{"formula": "Ca6AuAg", "sg": "I4/mmm", "case": "(100)-oriented surface, 10.4 Å slab", "xc": "optB88-vdW", "remark": "doubtful: it includes the strain energy of another functional's geometry", "surface energy [J/m^2]": 0.60}